First-principles data

When the (112̄1) face of hexagonal GeMnTi (space group P6̄2m) is calculated with r2SCAN, the surface energy is 1.68 J/m2.

We ran r2SCAN on the (10-10) surface of V4Al2CN (space group P-3m1) and found that its surface energy is 2.10 J/m2.

When the (312) surface of TiRh4Be3 (space group P4/mmm) is calculated with r2SCAN, the surface energy is 2.73 J/m2.

We ran r2SCAN on the (110) surface of Ag2MoO4 (space group Fd-3m) and found that its surface energy is 0.47 J/m2.

When the (103) surface of Ga2TeSe2 (space group I41md) is calculated with r2SCAN+rVV10, the surface energy is 0.64 J/m2.

We ran r2SCAN+U+rVV10 on the (10-1) surface of BaV3O8 (space group P21/m) and found that its surface energy is 0.69 J/m2.

When the (221̄) face of monoclinic C₂GdKO₆ (space group C2/c) is calculated with r2SCAN, the surface energy is 0.48 J/m2.

When the (101̄1) face of hexagonal Sb₃SeZr₅ (space group P6₃/mcm) is calculated with r2SCAN, the surface energy is 0.95 J/m2.

We ran r2SCAN+rVV10 on the (110) face of monoclinic ZnC₄H₂O₄·2H₂O (space group P2₁/c) (remark: perhaps lowered by a distortion) and found that its surface energy is 0.31 J/m2.

When the (0001) face of rhombohedral COTi₂ (space group R3̄m) is calculated with r2SCAN, the surface energy is 1.73 J/m2.

When the (010) face of orthorhombic Pt₂S₂Sc₇ (space group Imm2) is calculated with r2SCAN, the surface energy is 1.05 J/m2.

When the (311) surface of LiMg6GaO8 (space group Fm-3m) is calculated with r2SCAN (remark: may be polar), the surface energy is 2.13 J/m2.

When the (010) face of monoclinic La₃OSi₂ (space group C2/c) is calculated with r2SCAN+rVV10, the surface energy is 0.89 J/m2.

We ran r2SCAN+rVV10 on the (112̄6) face of rhombohedral BiGaSn₂ (space group R3m) and found that its surface energy is 0.64 J/m2.

We ran r2SCAN on the (010) surface of FeGeSi30 (space group P1) (no spin) and found that its surface energy is 1.40 J/m2.

When the (10-14) surface of LaScNiP2 (space group P63mc) (no spin) is calculated with r2SCAN, the surface energy is 1.34 J/m2.

We ran r2SCAN on the (112̄0) face of hexagonal SiSn₃Zr₅ (space group P6₃/mcm) and found that its surface energy is 1.63 J/m2.

When the (001) surface of Sr5Al6O14 (space group Cmc21) is calculated with r2SCAN (remark: may be polar), the surface energy is 1.25 J/m2.

When the (13-4) surface of HgCd7Al8Sb8Te8 (space group P1) is calculated with r2SCAN, the surface energy is 0.41 J/m2.

When the (101̄1) face of hexagonal AgF₄La (space group P6̄) is calculated with r2SCAN, the surface energy is 0.65 J/m2.

When the (101) surface of PbSnS2 (space group Pmn21) is calculated with r2SCAN+rVV10, the surface energy is 0.45 J/m2.

We ran r2SCAN on the (211) face of tetragonal B₂GaIr₅Sc₂ (space group P4/mbm) and found that its surface energy is 2.33 J/m2.

We ran r2SCAN on the (010) surface of V2Cu (space group P21/m) and found that its surface energy is 2.40 J/m2.

We ran r2SCAN on the (11-21) surface of GdCuAl (space group P-62m) and found that its surface energy is 1.29 J/m2.